DFT-LDA predicts that trigonal Sc2CS in No. 156 has a theoretical smallest direct gap of 1.212 eV.